First-principles data

1. GaAgMg2S4 in I-42m, no. 121: r²SCAN electron band mass 0.24 m_e
2. cadmium selenide (CdSe) in Pmmn, no. 59, (1 0 0) slab, film thickness 10.8 Å: r²SCAN E_surf 0.33 J/m2